hybrid DFT (HSE06) predicts that the Fe_Ga–Li_Ga complex in β-gallium(III) oxide in C2/m (charge +1, spin 3, on the Ga site with 4 O at a mean 1.84 Å and the Ga site with 6 O at a mean 2.00 Å, about C1 symmetry, nucleus: Li with 4 O at 1.85 to 1.96 Å, part of the defect, 3.32 Å from the atom with the most spin) has a ⁷Li isotropic hyperfine coupling constant of -0.73 MHz, a ⁷Li dipolar hyperfine coupling T (A∥ = a_iso + 2T) of 0.49 MHz, an e²qQ/h for ⁷Li of 0.18 MHz, a Voronoi spin population of the atom of -0.003 electrons, a s-orbital spin population in the atom's PAW sphere of -0.001 electrons and a site-projected net spin of p character (PAW sphere) of -0.001 electrons.